First-principles data

[revPBE] CsCl-type FeCr, (1,1) superlattice: calculated energy gap = 0.0 eV
[DFT (r2SCAN)] AgCu3Ni2Al2 (Pmm2): calculated energy gap = 0.0 eV
[GW (G₀W₀@PBE)] Tl2TeCl6 (No. 225): calculated energy gap = 3.3 eV
[HSE06@PBE] WMoSe2Te2 (P3m1): calculated energy gap = 1.1 eV